{"formula": "BaMnPBi", "sg": "I4/mmm", "case": "-4.5% uniaxial strain along [001], other dimensions held", "xc": "PBE", "remark": "not the ground state", "net magnetization [μB per atom]": 0.91}
{"formula": "cubic MnRhPdSn", "sg": "F-43m, No. 216", "case": "at 15 GPa", "xc": "PBE", "net magnetization [μB per atom]": 1.02}